Calculated properties

According to r²SCAN+rVV10, the reaction [C4H10N]H* + Hf(NMe2)4 → [C4H10N]Hf(NMe2)3* + HNMe2 (Hf(NMe2)4 = tetrakis(dimethylamido)hafnium) at a full inhibitor layer of butylamine (bound by BuNH2 → C4H11N*; 1.7 per nm²) on amorphous Si3N4 with 4.3 NH2 and 4.3 NH per nm² (1.16 nm² cell) (remark: an unconfirmed saddle; one patch of a glass that a learned potential made; other bonds change too; the slab has a lower form) has a Bader charge of the reacting H atom at the transition state of 0.47 e and a Bader charge of the reacting Hf atom at the transition state of 2.46 e. According to r²SCAN+rVV10, the reaction O-H* + O-Hf(NMe2)3* → (O)2Hf(NMe2)2* + HNMe2 (later ligand exchange; following O-H* + Hf(NMe2)4 → O-Hf(NMe2)3* + HNMe2; the grafted Hf is bonded to one O and one OH of the surface) on amorphous Ta$_{2}$O$_{5}$ with 4.7×10¹⁴ OH/cm² (in-plane supercell area 1.27 nm²) (remark: one patch of a glass that a learned potential made) has a Bader charge of the reacting H atom at the transition state of 0.57 e, a Bader charge of the reacting Hf atom at the transition state of 2.53 e and a Bader charge of the reacting N atom at the transition state of -1.23 e. At the r²SCAN+rVV10 level, the reaction O-H* + Ru(acac)3 → O-Ru(acac)2* + Hacac (Ru(acac)3 = tris(acetylacetonato)ruthenium) on amorphous WO3 with 4.1 OH per nm² (a model of tungsten's native oxide) (1.46 nm² cell) (remark: an unconfirmed saddle; one patch of a glass that a learned potential made) shows a Bader charge of the reacting H atom at the transition state of 0.67 e and a Bader charge of the reacting Ru atom at the transition state of 1.70 e. According to r²SCAN+rVV10, the reaction O-H* + MoOF4 → O-MoF4(OH)* on TiN(111), with a full layer of O in the places of the next N, and H on one O in three (0.93 nm² cell) has a Bader charge of the reacting H atom at the transition state of 0.66 e and a Bader charge of the reacting Mo atom at the transition state of 2.81 e. At the r²SCAN+rVV10 level, the reaction O-H* + Si(nBu)(OH)3 → O-Si(nBu)(OH)2* + H2O (Si(nBu)(OH)3 = butyltrihydroxysilane) on methylated a-SiO$_{2}$ representing SiOCH, with surface densities of 2.8 nm⁻² for Si-CH$_{3}$ and 1.4 nm⁻² for OH (in-plane cell area 1.45 nm²) (remark: one patch of a glass that a learned potential made; the slab may have a lower form) shows a Bader charge of the reacting H atom at the transition state of 0.66 e and a Bader charge of the reacting Si atom at the transition state of 3.22 e. According to r²SCAN+rVV10, the reaction O-H* + Si(nPr)(OMe)3 → O-Si(nPr)(OMe)2* + MeOH (Si(nPr)(OMe)3 = trimethoxy(propyl)silane) on amorphous HfO$_{2}$ with 6.7 OH per 100 Å² of surface (in-plane cell area 1.19 nm²) (remark: one patch of a glass that a learned potential made) has a Bader charge of the reacting H atom at the transition state of 0.64 e and a Bader charge of the reacting Si atom at the transition state of 3.22 e. At the r²SCAN+rVV10 level, the reaction O-H* + RuO4 → O* and (RuO4·H)* on disordered RuO2 layer on Ru(0001), with 3.8 OH per nm² (a model of ruthenium's native oxide) (1.57 nm² cell) (remark: one patch of a glass that a learned potential made; other bonds change too) shows a Bader charge of the reacting H atom at the transition state of 0.63 e. According to r²SCAN+rVV10, the reaction O-H* + Ti(OiPr)4 → O-Ti(OiPr)3* + iPrOH (first ligand exchange) on hydroxylated anatase TiO$_{2}$(001) with 4.7 terminal OH/nm² (in-plane supercell area 1.28 nm²) has a Bader charge of the reacting H atom at the transition state of 0.65 e and a Bader charge of the reacting Ti atom at the transition state of 2.29 e. At the r²SCAN+rVV10 level, the reaction [C6H5N]H* + SiH2(NEt2)2 → [C6H5N]SiH2(NEt2)* + HNEt2 (SiH2(NEt2)2 = bis(diethylamino)silane) at a full inhibitor layer of aniline (bound by aniline → C6H6N* + ½ H2; 2.6 per nm²) on bare Mo(110) slab (in-plane cell area 1.54 nm²) (remark: an unconfirmed saddle) shows a Bader charge of the reacting H atom at the transition state of 0.46 e and a Bader charge of the reacting Si atom at the transition state of 2.94 e. According to r²SCAN+rVV10, the reaction O-H* + MoO2Cl2 → O-MoOCl2(OH)* on 4H-SiC(0001), with one OH on each top Si atom (0.98 nm² cell) (remark: an unconfirmed saddle; on the hexagonally stacked one of this polytype's two terraces) has a Bader charge of the reacting H atom at the transition state of 0.66 e and a Bader charge of the reacting Mo atom at the transition state of 2.54 e. At the r²SCAN+rVV10 level, the etch step *Cu + *H → CuH(g) (the Cu is an adatom, and takes H from the terrace) on Cu(100) with a terrace H density of 1.0 per nm² (1.01 nm² slab cell) shows a Bader charge of the reacting H atom at the transition state of -0.28 e. At the r²SCAN+rVV10 level, the reaction O-H* + Hf(MeCp)2Me(OMe) → O-Hf(MeCp)2Me* + MeOH (Hf(MeCp)2Me(OMe) = methoxo(methyl)bis(methylcyclopentadienyl)hafnium) on hydroxylated m-ZrO$_{2}$($\bar{1}$11) with 4.5 bridging OH/nm² (in-plane cell area 1.33 nm²) shows a Bader charge of the reacting H atom at the transition state of 0.62 e and a Bader charge of the reacting Hf atom at the transition state of 2.31 e. According to r²SCAN+rVV10, the reaction [C2H2N3]H* + MoCl5 → [C2H2N3]MoCl4* + HCl at a full inhibitor layer of 1,2,4-triazole (bound by triazole + OH* → C2H2N3* + H2O; 2.7 per nm²) on amorphous Al$_{2}$O$_{3}$ with 7.2 OH per 100 Å² of surface (in-plane cell area 1.11 nm²) (remark: one patch of a glass that a learned potential made; the slab has a lower form) has a Bader charge of the reacting H atom at the transition state of 0.47 e, a Bader charge of the reacting N atom at the transition state of -0.87 e, a Bader charge of the reacting Mo atom at the transition state of 2.11 e and a Bader charge of the reacting Cl atom at the transition state of -0.46 e. At the r²SCAN+rVV10 level, the reaction GaCl3(g) + H* → GaCl2* + HCl(g) (exchange with a surface group; the molecule's Cl atom bonds to the surface group's H atom, and the rest of the molecule stays on the surface) at a surface Ga atom on H-terminated GaN(0001) (fractional H surface coverage 0.75, slab supercell with 1.05 nm² surface area per side) shows a Bader charge of the reacting H atom at the transition state of -0.05 e and a Bader charge of the reacting Cl atom at the transition state of -0.49 e.